(110) ZrV4Ru5 surface (P4/mmm), 8.4-Å-thick slab
functional: r2SCAN+D3(BJ)
surface energy per unit area: 3.0 J/m^2